First-principles data

Compound; Space group; Case; Theory; Remark; Result
Si; Fd-3m; ordered alloy with Mg substituting for 1 of 16 Si atoms, neutral Si15Mg cell of symmetry F-43m, in shear on (111) along [11-2], other stresses relaxed; DFT (r2SCAN); on a k-mesh that may miss the band edges; "calculated band gap (from the highest filled to the lowest empty level, so zero if the guest adds carriers, at 38.5% shear strain) 0.00 eV; calculated band gap (from the highest filled to the lowest empty level, so zero if the guest adds carriers, at 42% shear strain) 0.00 eV"
LiTaO3; R3c; LiNbO3-type structure, in tension along [10-1-1], other stresses relaxed; DFT (r2SCAN); on a k-mesh that may miss the band edges; "calculated band gap (at 0% tensile strain) 4.34 eV; calculated band gap (at 1% tensile strain) 4.29 eV; calculated band gap (at 2.5% tensile strain) 4.24 eV; calculated band gap (at 5% tensile strain) 4.21 eV; calculated band gap (at 6.2% tensile strain) 4.20 eV; calculated band gap (at 7.5% tensile strain) 4.20 eV"
Σ21 (111) twist grain boundary in diamond-cubic Ge; -; -; hybrid DFT (HSE06); from thin grains and few k-points, so it can be tenths of an eV off; "calculated band gap 0.67 eV; highest occupied level relative to the bulk valence band maximum -0.04 eV; lowest empty level relative to the bulk conduction band minimum -0.09 eV"
GaN; P6_3mc; wurtzite structure, in tension along [0001], other stresses relaxed; DFT (r2SCAN); on a k-mesh that may miss the band edges; "calculated band gap (at 0% tensile strain) 2.31 eV; calculated band gap (at 1% tensile strain) 2.22 eV; calculated band gap (at 2.5% tensile strain) 2.07 eV; calculated band gap (at 5% tensile strain) 1.80 eV; calculated band gap (at 7.5% tensile strain) 1.51 eV; calculated band gap (at 10% tensile strain) 1.22 eV"
Si3N4; P6_3/m; β-Si3N4-type structure, in biaxial tension in (11-20), equal strains in the plane, free along its normal; DFT (r2SCAN); on a k-mesh that may miss the band edges; "calculated band gap (at 0% biaxial strain) 4.99 eV; calculated band gap (at 0.8% biaxial strain) 4.83 eV; calculated band gap (at 2% biaxial strain) 4.58 eV; calculated band gap (at 4% biaxial strain) 4.17 eV; calculated band gap (at 6% biaxial strain) 3.77 eV; calculated band gap (at 8% biaxial strain) 3.39 eV"
LiNbO3; R3c; LiNbO3-type structure, in compression along [2-1-10], other stresses relaxed; HSE06 on r2SCAN geometries; on a coarse k-mesh that may miss the band edges; band gap (at r2SCAN's highest stress) 4.46 eV
NiSi2; Fm-3m; suspended 0.43 nm diameter [100]-oriented nanowire, 6 atoms per repeat, as Ni2Si4; DFT (r2SCAN); partly reconstructed from the ideal cut; calculated band gap 0.18 eV
HfO2; P2_1/c; baddeleyite structure, axes a < b < c, β = 100°, in uniaxial strain normal to (001), lateral lattice held; HSE06 on r2SCAN geometries; on a coarse k-mesh that may miss the band edges; band gap (at r2SCAN's highest stress) 5.97 eV
BN; F-43m; in shear on (111) along [1-10], other stresses relaxed; HSE06 on r2SCAN geometries; on a coarse k-mesh that may miss the band edges; band gap (at r2SCAN's highest stress) 2.12 eV
MgO; Fm-3m; cleavage fracture on (311) planes, cut between atomic planes 0.63 Å apart, with O outermost on one side and Mg on the other; DFT (r2SCAN); on a k-mesh that may miss the band edges; "calculated band gap (at a rigid opening of 1.4 Å) 0.76 eV; calculated band gap (at a rigid opening of 1.9 Å) 0.00 eV; calculated band gap (at a rigid opening of 2.6 Å) 0.03 eV; calculated band gap (at a rigid opening of 3.6 Å) 0.00 eV"
free-standing monolayer 2H-WSe2; -; -; hybrid DFT (HSE06); -; calculated band gap 2.08 eV
Al2O3; R-3c; corundum-type structure, in tension along [10-1-1], other stresses relaxed; HSE06 on r2SCAN geometries; on a coarse k-mesh that may miss the band edges; band gap (at r2SCAN's highest stress) 7.14 eV
CaF2; Fm-3m; fluorite-type structure, in tension along [111], other stresses relaxed; HSE06 on r2SCAN geometries; "past the first instability in r2SCAN; on a coarse k-mesh that may miss the band edges"; band gap (at r2SCAN's highest stress) 9.23 eV
GaAs; F-43m; ordered alloy with P substituting for 1 of 4 As atoms, neutral Ga4As3P cell of symmetry P-43m, in shear on (111) along [11-2], other stresses relaxed; DFT (r2SCAN); on a coarse k-mesh that may miss the band edges; band gap (from the highest filled to the lowest empty level, so zero if the guest adds carriers, at r2SCAN's highest stress) 0.00 eV
the Σ29 (520)[001] symmetric tilt grain boundary in diamond-cubic C; -; -; hybrid DFT (HSE06); from thin grains and few k-points, so it can be tenths of an eV off; "calculated band gap 5.05 eV; highest occupied level relative to the bulk valence band maximum -0.31 eV; lowest empty level relative to the bulk conduction band minimum -0.62 eV"
free-standing monolayer 1T-PtS2; -; -; hybrid DFT (HSE06); -; calculated band gap 2.69 eV